| Crystal | Case | Theory | Remark | ⁷¹Ga QCC (C_Q) [MHz] | Quadrupolar asymmetry |
|---|---|---|---|---|---|
| InGaZnO4 quenched into the amorphous state at 270 K ps⁻¹ | Ga atom (neighbours O at 1.88, 1.89, 1.93, 1.93 and 2.06 Å; nearest metal Zn at 2.96 Å; 2.49 Å from the defect) at interstitial H (charge +1; as a hydroxyl; nearest metals Ga at 2.3 Å, In at 2.5 Å, Ga at 2.5 Å, Zn at 2.6 Å and Ga at 2.7 Å) | HSE06 on r2SCAN geometries | such values missed their lab check; a learned potential made the glass; the sign means little, as η is near 1 | 16.5 | 0.96 |
| non-crystalline Ga2O3 | Ga atom (bonded to 4 O; 2.72 Å from the defect) at interstitial H (charge -1; as H on metal; nearest metals Ga at 1.6 Å, Ga at 2.0 Å, Ga at 2.7 Å, Ga at 2.8 Å and Ga at 3.2 Å) | r2SCAN | such values missed their lab check; a learned potential made the glass; usually not the lowest form at this charge | -22.1 | 0.22 |